Computed values

Calculations on (SiO₂)₀.₆₃(CaO)₀.₃₇ glass with r²SCAN+rVV10 (remark: a learned potential made the glass) yield a material density of 2.697 g cm⁻³, a modulus of elasticity of 68.3 GPa, a mean number of nearest neighbours around a cation of 4.84, a mean nearest-neighbour bond distance of 1.997 angstrom and an energy of formation ΔE_f of -3.14 eV per atom.
Calculations on Ge₉Te₇₁S₂₀ glass (at.%) with r²SCAN+rVV10 (remark: a learned potential made the glass) yield a material density of 5.101 g cm⁻³, a modulus of elasticity of 19.7 GPa, an average coordination number Z of 2.37, a mean nearest-neighbour bond distance of 2.654 angstrom and an energy of formation ΔE_f of 0.0278 eV per atom.
Calculations on (ZnO)₀.₆₀₇(Ga₂O₃)₀.₁₁₃(MgO)₀.₂₀₂(In₂O₃)₀.₀₇₇ glass with r²SCAN with HSE06's shift (remark: a learned potential made the glass) yield an optical constant n at 633 nm of 1.971.
Calculations on Si₀.₆₁Al₀.₁₅Mg₀.₁₃B₀.₁₁O₀.₇₆N₀.₆₅ glass with r²SCAN+rVV10 (remark: a learned potential made the glass) yield a material density of 2.719 g cm⁻³, a modulus of elasticity of 148 GPa, a mean number of nearest neighbours around a cation of 4.02, a mean nearest-neighbour bond distance of 1.750 angstrom and an energy of formation ΔE_f of -2.03 eV per atom.
With r²SCAN with HSE06's shift, we obtain for Si₀.₄₅B₀.₃₆Al₀.₁₉O₀.₇₇N₀.₆₃ glass (remark: a learned potential made the glass) a calculated optical band gap (Tauc) of 5.06 eV and an optical constant n at 633 nm of 1.764.
With r²SCAN+rVV10, we obtain for SiSrBON glass (26.2 at.% Si, 9.4 at.% Sr, 3.5 at.% B, 48.7 at.% O and 12.2 at.% N) (remark: a learned potential made the glass) a mean nearest-neighbour bond distance of 1.976 angstrom and an energy of formation ΔE_f of -2.62 eV per atom.
With r²SCAN with HSE06's shift, we obtain for (HfO₂)₀.₆₈₄(Y₂O₃)₀.₁₉₁(Lu₂O₃)₀.₀₆₆(Al₂O₃)₀.₀₅₉ glass (remark: a learned potential made the glass) a calculated optical band gap (Tauc) of 5.52 eV and an optical constant n at 633 nm of 2.033.
With r²SCAN with HSE06's shift, we obtain for Ge₄₆Se₅₄ glass (at.%) (remark: a learned potential made the glass; this method failed a lab check: Tauc gap, between like materials) a calculated optical band gap (Tauc) of 0.988 eV.
Calculations on Al₂O₃–Sc₂O₃ glass (50 mol% Al₂O₃, 50 mol% Sc₂O₃) with r²SCAN+rVV10 (remark: a learned potential made the glass) yield a material density of 3.457 g cm⁻³, a modulus of elasticity of 129 GPa, a mean number of nearest neighbours around a cation of 5.14, a mean nearest-neighbour bond distance of 1.973 angstrom and an energy of formation ΔE_f of -3.51 eV per atom.
With r²SCAN+rVV10, we obtain for Al₀.₈₈Sr₀.₁₂O₀.₇₁N₀.₄₉ glass (remark: a learned potential made the glass) a material density of 3.301 g cm⁻³, a modulus of elasticity of 157 GPa, a mean number of nearest neighbours around a cation of 4.50, a mean nearest-neighbour bond distance of 1.990 angstrom and an energy of formation ΔE_f of -2.41 eV per atom.
Calculations on (Al₂O₃)₀.₄₁₆(MgO)₀.₄(B₂O₃)₀.₁₈₄ glass with r²SCAN (remark: a learned potential made the glass) yield a static k value of 7.28.
With r²SCAN with HSE06's shift, we obtain for (In₂O₃)₀.₃₄₂(ZnO)₀.₅₁(HfO₂)₀.₁₄₈ glass (remark: a learned potential made the glass) an optical constant n at 633 nm of 2.102.
Calculations on In₁₉Si₁₇Se₆₄ glass (at.%) with r²SCAN (remark: a learned potential made the glass) yield a static k value of 10.4.
With r²SCAN+rVV10, we obtain for amorphous Sb43S57 (remark: a learned potential made the glass) a material density of 4.193 g cm⁻³, a modulus of elasticity of 19.6 GPa, an average coordination number Z of 2.50, a mean nearest-neighbour bond distance of 2.521 angstrom and an energy of formation ΔE_f of -0.190 eV per atom.
With r²SCAN, we obtain for amorphous Al67Hf27Y6 oxide (remark: a learned potential made the glass) a static k value of 12.6.
With r²SCAN with HSE06's shift, we obtain for amorphous Si66B27Ba7 oxynitride with 19% N (remark: a learned potential made the glass) a calculated optical band gap (Tauc) of 5.50 eV and an optical constant n at 633 nm of 1.583.